With HSE06, we obtain for a Li-on-Cu substitution in Mo6IrCu (Pm-3, cubic) (1 out of 4) a density of states within about 0.4 eV of the Fermi level of 0.816 states/eV per atom. Calculations on a neutral B vacancy in TaFeB4 (P6/mmm) (24-atom cell) with HSE06 yield a density of states within about 0.4 eV of the Fermi level of 0.230 states/eV per atom. Calculations on a Sc-on-Hf substitution in HfTaB4 (P6/mmm, hexagonal) (1 out of 4) with r2SCAN+rVV10 yield a density of states within about 0.4 eV of the Fermi level of 0.196 states/eV per atom. Calculations on CaLa3Se4 (Pm-3m) with HSE06 yield a density of states within about 0.4 eV of the Fermi level of 0.420 states/eV per atom. With PBEsol, we obtain for a Pt-on-Pd substitution (4-fold site) in Ca2MgPd3As4 (P-4m2, tetragonal) (1 out of 12) a density of states within about 0.4 eV of the Fermi level of 0.362 states/eV per atom. With OFR2, we obtain for a neutral B self-interstitial in CaB2NbO6 (R-3, rhombohedral) (40-atom supercell) a density of states within about 0.4 eV of the Fermi level of 0.374 states/eV per atom. Calculations on Sr2MgPt4Ga3 (P-4m2, tetragonal) with r2SCAN yield a density of states within about 0.4 eV of the Fermi level of 0.431 states/eV per atom. Calculations on Hf substituting for Zr (13-fold site) in Zr3AgZn2 (P4/mmm) (1 in 12) with HSE06 (remark: doubtful: it relaxed to a cell whose proportions differ from the given one's by over 8%) yield a density of states within about 0.4 eV of the Fermi level of 0.525 states/eV per atom. Calculations on Au2Cu4Sn3Bi3 (P3m1) with HSE06 yield a density of states within about 0.4 eV of the Fermi level of 0.370 states/eV per atom. With optPBE-vdW, we obtain for an As-on-Ge substitution (next to 1 Ga and 2 Ge) in Ca3Ga2Ge4 (C2/m, monoclinic) (1 out of 12) a density of states within about 0.4 eV of the Fermi level of 0.262 states/eV per atom. Calculations on a Mn-on-Co substitution (site 2 of 3) in Ti3IrCo2 (P-3m1, trigonal) (1 out of 12) with PBEsol yield a density of states within about 0.4 eV of the Fermi level of 0.923 states/eV per atom, a spin polarisation near the Fermi level of 14.32 %, a net spin moment of the cell of 12.84 μB and a largest spin moment on one atom of 1.152 μB. With PBEsol, we obtain for a neutral Al-site vacancy in MnIrCoAl (F-43m, cubic) (32-atom supercell) a density of states within about 0.4 eV of the Fermi level of 0.749 states/eV per atom, a spin polarisation near the Fermi level of 70.48 %, a net spin moment of the cell of 29.27 μB and a largest spin moment on one atom of 2.965 μB. Calculations on a neutral Se antisite on the Sn site (next to 4 Se and 2 Te) in Sn3TeSe3 (P21/m, monoclinic) (28-atom supercell) with HSE06 yield a density of states within about 0.4 eV of the Fermi level of 0.323 states/eV per atom. With HSE06+D3(BJ), we obtain for a Br-on-Se substitution (next to 3 Pt) in Pt3NiSe8 (R-3m, rhombohedral) (1 out of 32) a density of states within about 0.4 eV of the Fermi level of 0.180 states/eV per atom. With PBEsol, we obtain for VNi14Ga (P4/mmm, tetragonal) a density of states within about 0.4 eV of the Fermi level of 1.381 states/eV per atom, a spin polarisation near the Fermi level of -35.40 % and a largest spin moment on one atom of 0.648 μB. Calculations on Zr3Fe2Si3 (Cmcm, orthorhombic) with vdW-DF2 yield a density of states within about 0.4 eV of the Fermi level of 0.849 states/eV per atom.